Simulation summary

ZrS3 (zirconium trisulfide) in Cmcm by r2SCAN+D3(BJ) => electron effective mass m* 0.77 mₑ
MgHfYAg in P4mm by PET-MAD-S 1.6 (machine-learned potential) => C44 47.84 GPa, Voigt-Reuss-Hill Poisson ratio ν_VRH 0.273, longitudinal sound velocity v_l (polycrystalline) 3.645 km/s, transverse elastic wave velocity in the polycrystal 2.039 km/s, Debye characteristic temperature from elastic data 237.8 K